Sc5SbBi4 (Immm, orthorhombic), neutral interstitial Bi (Bi_i), 30-atom cell
functional: r2SCAN meta-GGA
max. displacement of host atoms: 1.385 angstrom